DFT results

DFT (PBEsol) gives the band of the antisymmetric Si-C stretch of CH3 bonded to Si (mixed with the rock of CH3 bonded to Si; 5 modes per cell) on amorphous SiO2 with 2.1 OSiMe3 and 2.1 OH per nm² (1.5 nm² cell) (remark: not checked against measurements; one small patch, and a learned potential made the glass; less sure, as it couples to atoms that were held) an IR band intensity per simulation cell (electric field along the surface normal) of 2.9 km/mol.
DFT (PBEsol) predicts that the band of the scissor of NH2 bonded to Hf (2 modes per cell) at the reacting site after the step N-Hf(NH2)(NMe2)2* + NH3 → N-Hf(NH2)2(NMe2)* + HNMe2 (earlier: Hf(NMe2)4 binds at N-H and loses NMe2 as HNMe2, then NH3 replaces the grafted group's NMe2 with NH2, releasing HNMe2) on (0001) surface of β-Si3N4 bearing 6.0 NH2 and 6.0 NH per square nanometer (simulation cell of 1.5 nm²) (remark: not checked against measurements; another conformer than in r2SCAN+rVV10; the product may have lower forms) has an IR band intensity per simulation cell (electric field along the surface normal) of 29 km/mol.
rev-vdW-DF2 predicts that the band of the rock of CH3 bonded to Al (the lower in wavenumber of 2 such; one mode per cell) at the reacting site after the step AlMe2* → AlMe* + Me* (earlier: AlMe3 monomer dissociates at its bond to Me) on pristine amorphous InGaZnO4 (simulation cell of 1.2 nm²) (remark: not checked against measurements; one small patch, and a learned potential made the glass; the product may have lower forms) has an IR band intensity per simulation cell (electric field along the surface normal) of 0.3 km/mol.
DFT (PBEsol) predicts that the band of the C-C stretch of CH3 bonded to C (mixed with the N-C stretch of CH2 bonded to C and N; N-C stretch of CH3 bonded to N; the 2nd highest in wavenumber of 3 such; one mode per cell) at the reacting site after the step Hf(NEtMe)4 → Hf(NEtMe)3* + NEtMe* on clean silicon (100) surface with p(2×2) dimer buckling (simulation cell of 1.2 nm²) (remark: not checked against measurements; the product may have lower forms) has an IR band intensity per simulation cell (electric field along the surface normal) of 6.0 km/mol.
DFT (PBEsol) gives the band of the C-F stretch of CF bonded to C and two F (one mode per cell) at the reacting site after the step OH* + CF3COOH → O2CCF3* + H2O on hydroxylated monoclinic HfO2(-111), with 2.3 terminal OH and 2.3 bridging OH per nm² (1.3 nm² cell) (remark: not checked against measurements; the product may have lower forms) an IR band intensity per simulation cell (electric field along the surface normal) of 100 km/mol.